First-principles data

Si dangling bond with two Si and one O back bonds near the Si(001)/HfSiO4 interface, 0.7 Å into the Si from interface 1, the upper (001) face of Si against HfSiO4 by HISS (remark: one site in one model; shallow levels aren't counted) → stable charge with the Fermi level at the VBM of Si 1 e, stable charge with the Fermi level at the CBM of Si -1 e
bare (100) face of TiN, C atom (bonded to 2 H and 2 C) of intact adsorbed EtCOOH, coverage 0.86 per nm² by r2SCAN ΔSCF on r2SCAN+rVV10 geometries (remark: not checked against measurements; at best metastable, as a reacted form is lower; the hole is probably overscreened in this small cell; a charge-transfer final state, so the main line may lie higher) → core-level C 1s binding-energy shift (relative to C bonded to 2 H and 2 C in gaseous EtCOOH, after adding the adsorbate-free surface's work function) -1.66 eV, final-state (screening) part of the C 1s shift (relative to C bonded to 2 H and 2 C in gaseous EtCOOH, after adding the adsorbate-free surface's work function) -1.89 eV
zinc blende AlN with Yb on 8.33% of the cation sites, stress-free, one quasi-random Al44Yb4N48 cell by r2SCAN+rVV10 (remark: not checked against measurements) → lattice constant a 4.429 Å
amorphous mixed oxide of indium, gallium and zinc in the atomic proportions 1:2:1, O atom (bonded to 3 Ga; 3.39 Å from the defect) at interstitial H (charge +1; as a hydroxyl; nearest metals Zn at 2.4 Å, Zn at 2.5 Å, Zn at 2.7 Å, Ga at 3.1 Å and Ga at 3.1 Å) by LAK on r2SCAN geometries (remark: such values missed their lab check; a learned potential made the glass) → quadrupole coupling C_Q of ¹⁷O 5.13 MHz
reaction Rh(cod)(Cp)* → Rh(cyclo[CH2CH2CHCHCH2CHCHCH])(Cp)* + H* on Rh(111), cod: 1,5-cyclooctadiene by harmonic transition-state theory on RPBE//rev-vdW-DF2 → log10 of the reaction probability per collision from the gas (300 °C) -13.2
wurtzite Al0.67Sc0.33N co-doped with Be on 8.33% of cation sites and O on 8.33% of anion sites, stress-free, one quasi-random Al28Sc16Be4N44O4 cell, single domain by PBEsol (remark: the same calculation in r2SCAN+rVV10 missed its lab check; functionals disagree widely) → piezoelectric constant d33,f of a clamped film (along c) 16.86 pm/V
F-doped silicon oxide (SiOF) with 7 at.% F (amorphous Si36F8O68 model), reaction Si-O + NH3 → Si-NH2 + H-O of one molecule with one Si-O bond, at one 1.63 Å bond picked for a low transition state and for a low product, with the attacked Si bonded to 4 O, and the leaving O to 2 Si at an angle of 123° to the bond by r2SCAN+rVV10 (remark: the glass is a bond-switching model; other bonds change too) → zero-point correction to the energy of the molecule beside the bond before it reacts (relative to the free gas and the empty glass) 0.15 eV
gas-phase bond fission of CrO2Br2 yielding CrO2Br + Br by ωB97M-V//ωB97X-D3(BJ) (remark: not checked against measurements; unsure, as CCSD(T) disagrees; the double hybrid and the other functionals disagree) → bond dissociation energy at 0 K 2.09 eV